First-principles data

An O atom (bonded to 2 Ga and 1 Zn; 2.50 Å from the defect) at interstitial H (charge +1; as a hydroxyl; nearest metals In at 2.5 Å, Zn at 2.6 Å, Zn at 2.8 Å, Ga at 2.9 Å and Zn at 3.2 Å) in amorphous InGaZnO4 of low density (5.53 g/cm³) was studied in HSE06 on r2SCAN geometries (remark: such values missed their lab check; a learned potential made the glass), where its ¹⁷O quadrupole coupling C_Q (eQV_zz/h) equals 4.96 MHz.